Task: estimate the r²SCAN+rVV10 result for Tl6SI4 [P4/mnc].
Answer: mean electron effective mass 0.28 electron masses